We ran transition-state theory on RPBE with r²SCAN+rVV10's prefactor on a single W adatom on Cu(100) with 0.25 ML Mg substituted into the top layer (remark: not checked against measurements; the adatom is metastable, as it's lower once it enters or rearranges the surface; functionals disagree on its spin; the added element's arrangement is assumed; the prefactor is assumed, and may be tenfold off) and found that its rate per path of exchange with a surface atom (25 °C) is 480000 s⁻¹, its rate per path of exchange with a surface atom (100 °C) is 1.1e+07 s⁻¹, its rate per path of exchange with a surface atom (250 °C) is 4e+08 s⁻¹ and its rate per path of exchange with a surface atom (400 °C) is 2.9e+09 s⁻¹. When a single Cu adatom on Al(111) with 0.25 ML Pd substituted into the top layer is calculated with transition-state theory on RPBE with r²SCAN+rVV10's prefactor (remark: not checked against measurements; a lower route may have been missed; a lower site may have been missed; the adatom is metastable, as it's lower once it enters or rearranges the surface; the adatom is partly embedded, or the surface buckles under it; probably depends on the cell's size; the added element's arrangement is assumed; the prefactor is assumed, and may be tenfold off), the rate per path of exchange with a surface atom (25 °C) is 1.2e+09 s⁻¹, the rate per path of exchange with a surface atom (100 °C) is 6.4e+09 s⁻¹, the rate per path of exchange with a surface atom (250 °C) is 4.2e+10 s⁻¹ and the rate per path of exchange with a surface atom (400 °C) is 1.2e+11 s⁻¹.